Computed values

Task: estimate the r²SCAN+rVV10 with HSE06 band edges result for the tetragonal La2Pd2O5(100)/cubic Si(111) heterointerface.
Answer: ΔEv (La2Pd2O5 relative to Si) -1.58 eV and ΔEc (La2Pd2O5 relative to Si) 0.168 eV

Task: estimate the r²SCAN+rVV10 with HSE06 band edges result for F-43m ZnS(110) on P-3m1 Mg3Nb6O11(11-20).
Answer: ΔEv (ZnS relative to Mg3Nb6O11) -1.10 eV and ΔEc (ZnS relative to Mg3Nb6O11) 1.12 eV

Task: estimate the r²SCAN+rVV10 with HSE06 band edges result for the rhombohedral KYS2(0001)/tetragonal BaTiO3(100) heterointerface, lattice match 3.
Answer: ΔEv (KYS2 relative to BaTiO3) 2.93 eV and ΔEc (KYS2 relative to BaTiO3) 2.90 eV

Q: What does r²SCAN+rVV10 with HSE06 band edges give for Pnnm OsP2(101) on P63/mmc CuAlO2(10-10)?
A: The ΔEv (OsP2 relative to CuAlO2) is 1.74 eV and the ΔEc (OsP2 relative to CuAlO2) is -0.387 eV.

Task: estimate the r²SCAN+rVV10 with HSE06 band edges result for the cubic BAs(111)B/rhombohedral RbTmS2(0001) heterointerface (remark: 4f levels left out).
Answer: ΔEv (BAs relative to RbTmS2) 0.462 eV and ΔEc (BAs relative to RbTmS2) -0.967 eV

Q: What does r²SCAN+rVV10 with HSE06 band edges give for F-43m ScPtSb(110) on Fm-3m Mg2Ge(110)?
A: The ΔEv (ScPtSb relative to Mg2Ge) is 0.535 eV and the ΔEc (ScPtSb relative to Mg2Ge) is 0.891 eV.

Task: estimate the r²SCAN+rVV10 with HSE06 band edges result for the hexagonal InN(10-10)/trigonal Sm2O2S(0001) heterointerface (remark: 4f levels left out).
Answer: ΔEv (InN relative to Sm2O2S) 0.726 eV and ΔEc (InN relative to Sm2O2S) -2.52 eV

Task: estimate the r²SCAN+rVV10 with HSE06 band edges result for C2/m Gd3BiO3(100) on Fd-3m Si(100) (remark: 4f levels left out).
Answer: ΔEv (Gd3BiO3 relative to Si) 0.910 eV and ΔEc (Gd3BiO3 relative to Si) 0.415 eV

Task: estimate the r²SCAN+rVV10 with HSE06 band edges result for the cubic NaCl(100)/1:2 ordered perovskite Ba3MgNb2O9(01-11) heterointerface.
Answer: ΔEv (NaCl relative to Ba3MgNb2O9) 0.00875 eV and ΔEc (NaCl relative to Ba3MgNb2O9) 2.44 eV

Q: What does r²SCAN+rVV10 with HSE06 band edges give for Pbca HfO2(010) on Fm-3m SrO(100)?
A: The ΔEv (HfO2 relative to SrO) is -0.626 eV and the ΔEc (HfO2 relative to SrO) is 0.608 eV.

Task: estimate the r²SCAN+rVV10 with HSE06 band edges result for the monoclinic Sr2B2O5(100)/tetragonal CuGaSe2(101) heterointerface, lattice match 2.
Answer: ΔEv (Sr2B2O5 relative to CuGaSe2) -2.42 eV and ΔEc (Sr2B2O5 relative to CuGaSe2) 2.39 eV

Q: What does r²SCAN+rVV10 with HSE06 band edges give for P-3m1 SrZn2P2(10-11) on P63mc ZnO(10-10)?
A: The ΔEv (SrZn2P2 relative to ZnO) is 2.27 eV and the ΔEc (SrZn2P2 relative to ZnO) is 1.19 eV.

Q: What does r²SCAN+rVV10 with HSE06 band edges give for the cubic NaCl(100)/cubic BaO(100) heterointerface, lattice match 2?
A: The ΔEv (NaCl relative to BaO) is -2.80 eV and the ΔEc (NaCl relative to BaO) is 0.655 eV.

Task: estimate the r²SCAN+rVV10 with HSE06 band edges result for the β-BeO2H2(011)/cubic PbSe(100) heterointerface.
Answer: ΔEv (BeO2H2 relative to PbSe) -4.38 eV and ΔEc (BeO2H2 relative to PbSe) 2.92 eV

Q: What does r²SCAN+rVV10 with HSE06 band edges give for the cubic SrTiO3(100)/cubic Ge(100) heterointerface?
A: The ΔEv (SrTiO3 relative to Ge) is -3.10 eV and the ΔEc (SrTiO3 relative to Ge) is -0.438 eV.

Task: estimate the r²SCAN+rVV10 with HSE06 band edges result for the tetragonal ZnGeAs2(110)/tetragonal CuGaSe2(110) heterointerface.
Answer: ΔEv (ZnGeAs2 relative to CuGaSe2) 0.462 eV and ΔEc (ZnGeAs2 relative to CuGaSe2) 0.119 eV

Task: estimate the r²SCAN+rVV10 with HSE06 band edges result for the hexagonal MoTe2(0001)/rhombohedral IrF3(0001) heterointerface.
Answer: ΔEv (MoTe2 relative to IrF3) 0.200 eV and ΔEc (MoTe2 relative to IrF3) -1.82 eV

Task: estimate the r²SCAN+rVV10 with HSE06 band edges result for the β-PbF2(111)/orthorhombic Ag5SbS4(110) heterointerface.
Answer: ΔEv (PbF2 relative to Ag5SbS4) -1.87 eV and ΔEc (PbF2 relative to Ag5SbS4) 2.08 eV

Q: What does r²SCAN+rVV10 with HSE06 band edges give for P212121 KAs(001) on P42/mnm FeF2(001), fit 2?
A: The ΔEv (KAs relative to FeF2) is 0.621 eV and the ΔEc (KAs relative to FeF2) is -1.74 eV.

Q: What does r²SCAN+rVV10 with HSE06 band edges give for F-43m GaP(110) on Fdd2 Au2O3(010)?
A: The ΔEv (GaP relative to Au2O3) is 1.24 eV and the ΔEc (GaP relative to Au2O3) is 0.953 eV.

Task: estimate the r²SCAN+rVV10 with HSE06 band edges result for the tetragonal BiOBr(001)/cubic Ge(100) heterointerface, lattice match 3.
Answer: ΔEv (BiOBr relative to Ge) -3.04 eV and ΔEc (BiOBr relative to Ge) -0.920 eV

Q: What does r²SCAN+rVV10 with HSE06 band edges give for F-43m GaSb(110) on Pnma CaTiO3(100)?
A: The ΔEv (GaSb relative to CaTiO3) is 3.74 eV and the ΔEc (GaSb relative to CaTiO3) is 0.428 eV.

Q: What does r²SCAN+rVV10 with HSE06 band edges give for the tetragonal PbTiO3(100)/InSe(0001) [P63/mmc] heterointerface?
A: The ΔEv (PbTiO3 relative to InSe) is -0.245 eV and the ΔEc (PbTiO3 relative to InSe) is 1.49 eV.

Q: What does r²SCAN+rVV10 with HSE06 band edges give for the orthorhombic LaGaO3(110)/orthorhombic Si2N2O(100) heterointerface?
A: The ΔEv (LaGaO3 relative to Si2N2O) is 0.281 eV and the ΔEc (LaGaO3 relative to Si2N2O) is -0.865 eV.

Task: estimate the r²SCAN+rVV10 with HSE06 band edges result for the rhombohedral CaSnF6(01-12)/hexagonal InN(10-10) heterointerface.
Answer: ΔEv (CaSnF6 relative to InN) -4.77 eV and ΔEc (CaSnF6 relative to InN) 2.51 eV

Q: What does r²SCAN+rVV10 with HSE06 band edges give for the tetragonal HfO2(001)/α-Cr2O3(0001) heterointerface?
A: The ΔEv (HfO2 relative to Cr2O3) is -2.04 eV and the ΔEc (HfO2 relative to Cr2O3) is -0.278 eV.

Task: estimate the r²SCAN+rVV10 with HSE06 band edges result for the c-BN(110)/orthorhombic GeS(001) heterointerface, lattice match 3.
Answer: ΔEv (BN relative to GeS) -2.12 eV and ΔEc (BN relative to GeS) 1.98 eV

Q: What does r²SCAN+rVV10 with HSE06 band edges give for the rhombohedral KLuS2(0001)/rhombohedral CdCN2(01-12) heterointerface?
A: The ΔEv (KLuS2 relative to CdCN2) is 2.54 eV and the ΔEc (KLuS2 relative to CdCN2) is 2.22 eV.

Task: estimate the r²SCAN+rVV10 with HSE06 band edges result for the half-Heusler LiZnP(110)/monoclinic Sb2AsS2(20-1) heterointerface.
Answer: ΔEv (LiZnP relative to Sb2AsS2) -0.0471 eV and ΔEc (LiZnP relative to Sb2AsS2) 1.20 eV

Q: What does r²SCAN+rVV10 with HSE06 band edges give for the tetragonal BiOCl(001)/orthorhombic PtF4(010) heterointerface?
A: The ΔEv (BiOCl relative to PtF4) is 2.03 eV and the ΔEc (BiOCl relative to PtF4) is 2.09 eV.

Q: What does r²SCAN+rVV10 with HSE06 band edges give for I4/mmm Ba4As2O(001) on Fm-3m NaI(100)?
A: The ΔEv (Ba4As2O relative to NaI) is 1.27 eV and the ΔEc (Ba4As2O relative to NaI) is -2.06 eV.

Q: What does r²SCAN+rVV10 with HSE06 band edges give for the cubic BeSe(110)/tetragonal CuGaS2(110) heterointerface?
A: The ΔEv (BeSe relative to CuGaS2) is -0.475 eV and the ΔEc (BeSe relative to CuGaS2) is 0.677 eV.